Calculated properties

| crystal | space group | theory | CIELAB lightness | redness (a*) | b* | colour coordinate C* (CIELAB) |
|---|---|---|---|---|---|---|
| tetragonal MoNi5Zn4 | P4/mmm | DFT (r2SCAN) | 82 | -1 | 10 | 10 |
| orthorhombic Sc2NiSe | Cmcm | DFT (r2SCAN) | 68 | 1 | 2 | 2 |
| monoclinic Hf2TiNi2Pd2P4 | Pm | DFT (r2SCAN) | 76 | 1 | 4 | 5 |
| monoclinic Ni4ZnN | C2/c | DFT (r2SCAN) | 78 | 0.00 | 6 | 6 |
| monoclinic TiPt8Zn2 | C2/m | DFT (r2SCAN) | 84 | 0.00 | 0.00 | 1 |
| orthorhombic Y3Sc2Zn3 | Immm | DFT (r2SCAN) | 76 | -2 | 3 | 4 |
| orthorhombic Ba2CuAg | Pmc21 | DFT (r2SCAN) | 80 | 0.00 | 11 | 11 |
| tetragonal TaGa2Al | I4/mmm | DFT (r2SCAN) | 76 | 4 | -6 | 7 |